Computed values

Sr5MgZn2 (Fmmm), neutral Zn on the Mg site, 32-atom supercell, referenced to the pure elements
functional: DFT (r2SCAN)
energy of formation: -0.11 eV

ScNbCo4 (F-43m), neutral Nb on the Sc site, 24-atom supercell, referenced to the pure elements
functional: hybrid DFT (HSE06)
remark: doubtful: it includes the strain energy of another functional's geometry
energy of formation: -9.40 eV

Zn2GeSiN4 (I-42m), neutral Si on the Ge site, 40-atom supercell, referenced to the pure elements
functional: hybrid DFT (HSE06)
energy of formation: -2.17 eV

PdAu2In (P4/mmm), neutral Pd vacancy, 32-atom cell, from the pure elements
functional: hybrid DFT (HSE06)
remark: doubtful: it includes the strain energy of another functional's geometry
energy of formation: 1.17 eV

Mg4RhNi (I422), neutral O interstitial, 24-atom supercell, referenced to the pure elements
functional: LAK
remark: doubtful: it includes the strain energy of another functional's geometry
energy of formation: -3.96 eV

HfPdSi (Pnma), neutral Pd on the Si site, 24-atom supercell, referenced to the pure elements
functional: PET-OMat-S (machine-learned potential)
energy of formation: 1.29 eV

NaSr2Ta3O9 (P-3m1), neutral Na on the Ta site (site 2 of 2), 30-atom supercell, referenced to the pure elements
functional: DFT (PBEsol)
remark: doubtful
energy of formation: 0.97 eV

La2H5 (I41/amd), neutral O interstitial, 28-atom supercell, H-rich conditions
functional: DFT (PBEsol)
energy of formation: -5.16 eV

alpha-LiMgN (F-43m), neutral N-site vacancy, 48-atom supercell, referenced to the pure elements
functional: PBEsol+D3(BJ)
remark: doubtful: it includes the strain energy of another functional's geometry
energy of formation: 5.28 eV

Ba3CaMg (Cmcm), neutral Ca on the Ba site (4-fold site), 30-atom supercell, referenced to the pure elements
functional: DFT (r2SCAN)
energy of formation: 0.01 eV

Ca8Sb5P (I-4), neutral Sb-site vacancy (site 1 of 2), 28-atom supercell, referenced to the pure elements
functional: DFT (PBEsol)
energy of formation: 0.61 eV

Na2Li2ZrO4 (C2/m), neutral Li self-interstitial, 27-atom supercell, referenced to the pure elements
functional: DFT (r2SCAN)
energy of formation: 1.62 eV

Pd3AgS4 (P42/m), neutral Pd-site vacancy (site 2 of 2), 32-atom supercell, referenced to the pure elements
functional: PET-OMat-S (machine-learned potential)
energy of formation: 2.09 eV

Hf2Pt9Sb (P4/mmm), neutral Pt-site vacancy (site 2 of 4), 24-atom supercell, referenced to the pure elements
functional: DFT (PBEsol)
energy of formation: 2.17 eV

MgPd7Te2 (I4/mmm), neutral Pd self-interstitial, 30-atom supercell, referenced to the pure elements
functional: DFT (r2SCAN)
energy of formation: 0.15 eV

GaBNP (P3m1), neutral B on the Ga site, 36-atom supercell, referenced to the pure elements
functional: r²SCAN+rVV10
remark: doubtful: it includes the strain energy of another functional's geometry
energy of formation: 1.10 eV

CuInHf2O6 (R3), neutral Hf-site vacancy (site 1 of 2), 40-atom supercell, referenced to the pure elements
functional: r²SCAN+D3(BJ)
remark: doubtful
energy of formation: 9.48 eV

PdTe2 (Pnma), neutral C interstitial, 24-atom supercell, Te-rich conditions
functional: SG4
remark: doubtful: it includes the strain energy of another functional's geometry
energy of formation: 3.55 eV

FeAl5 (P21/m), neutral Al-site vacancy (site 4 of 4), 36-atom supercell, Fe-rich conditions
functional: hybrid DFT (HSE06)
remark: doubtful: it includes the strain energy of another functional's geometry
energy of formation: 1.95 eV

La2Pt3AgSi4 (P-4m2), neutral Si vacancy (site 2 of 3), 40-atom cell, from the pure elements
functional: MACE-MPA-0 (machine-learned potential)
energy of formation: 1.53 eV

Sc2Ni2BiSb (R3m), neutral Ni on the Sc site (10-fold site), 24-atom supercell, referenced to the pure elements
functional: DFT (r2SCAN)
energy of formation: 3.79 eV

WAlN2 (P3m1), neutral Al-site vacancy (site 1 of 2), 32-atom supercell, referenced to the pure elements
functional: hybrid DFT (HSE06)
remark: doubtful: it includes the strain energy of another functional's geometry
energy of formation: 5.76 eV

Hf2CSb (P63/mmc), neutral C vacancy, 32-atom cell, from the pure elements
functional: SevenNet-0 (machine-learned potential)
energy of formation: 2.50 eV

CdMg4ZnO6 (Cm), neutral O vacancy (next to 1 Cd and 3 Mg), 36-atom cell, from the pure elements
functional: DFT (r2SCAN)
energy of formation: 4.88 eV